Calculated properties

Calculations on the elementary step cyclo[CH(O)CH$_{2}$CHCHCHCH]* → cyclo[CCHCH$_{2}$CH(O)CHCH]* + H* on the Ru(10-15) surface with rev-vdW-DF2 (remark: not checked against measurements) yield a ΔE of reaction with adsorbates at infinite separation of 0.12 eV.
With rev-vdW-DF2, we obtain for the reaction SiI* → I* + Si* on Mo(110) precovered with 16.9 Si per nm² (1.12 nm² cell) (remark: not checked against measurements; the surface itself rearranges) a ΔE of reaction with adsorbates at infinite separation of 0.13 eV.